Simulation summary

* Hf2FeIn in P4/mmm: r2SCAN net magnetic moment 0.2 μB per atom
* KNa2SbBr6 in R3, #146: r2SCAN+rVV10 shifted to the HSE06 gap refractive index at long wavelengths 1.95, electronic permittivity 3.80, refractive index at 589 nm 2.05, birefringence at long wavelengths 0.006, birefringence at 589 nm 0.010, Abbe number 13